KP3I4 (space group P-1) by r2SCAN+rVV10, without spin-orbit coupling, at 300 K → electron effective mass for density of states calculations 1.19 mₑ, DOS effective mass md* for holes 5.15 mₑ